{"formula": "α-quartz silica", "case": "P_Si–F_i, charge +1, spin 1/2, about C1 symmetry, nucleus: O with 2 Si at 1.63 to 1.65 Å, 2.18 Å from the atom with the most spin", "xc": "PBEsol on HSE06 geometries", "remark": "HSE06, which gave the structure, may spread the hole too far", "isotropic ¹⁷O hyperfine constant A_iso [MHz]": -49.9, "anisotropic part b of the ¹⁷O hyperfine interaction (A∥ = a_iso + 2b) [MHz]": -37.6, "quadrupolar coupling constant χ of oxygen-17 [MHz]": -3.75, "spin-up minus spin-down electron count in the atom's Voronoi cell [electrons]": 0.232}